First-principles data

Within r2SCAN meta-GGA, the C–Al complex (C<sub>i</sub>–Al<sub>Si</sub>) in Si-I (charge -1) (remark: such values missed their lab check; one k-point can split like atoms by about 0.3 eV; the frozen core may make Si's shifts 10 to 20% too large) is found to have an initial-state chemical shift of the silicon 2p binding energy for one atom 1.1 Å from the centre of the defect, referenced to the perfect lattice of -0.24 eV, an initial-state chemical shift of the silicon 2p binding energy for one atom 1.6 Å from the centre of the defect, referenced to the perfect lattice of -0.19 eV, a ΔE<sub>B</sub>(Si 2p) relative to the perfect crystal (initial state, mean of 2 atoms 3.0 Å from the defect centre) of -0.33 eV, a ΔE<sub>B</sub>(Si 2p) relative to the perfect crystal (initial state, mean of 2 atoms 3.3 Å from the defect centre) of -0.36 eV, a ΔE<sub>B</sub>(Si 2p) relative to the perfect crystal (initial state, mean of 2 atoms 3.5 Å from the defect centre) of -0.75 eV and an initial-state chemical shift of the silicon 2p binding energy for one atom 3.7 Å from the centre of the defect, referenced to the perfect lattice of -0.48 eV.